Q: What does r2SCAN+SOC give for Ir2SnPb3 (Pn-3m) (+4.5% shear strain between [001] and [110]) (remark: doubtful)?
A: The E(ε) − E(0) is 3.510 meV atom⁻¹.

Q: What does LDA give for HgZnSTe (I212121) (+1.5% uniaxial strain along [001], other dimensions held)?
A: The E(ε) − E(0) is 1.415 meV atom⁻¹ and the uniaxial stress (+ tensile, − compressive) is 1.167 GPa.